First-principles data

[r²SCAN] VAu2Zn (P4/mmm): d ln M/d ln V = 0.96, bulk modulus = 137 GPa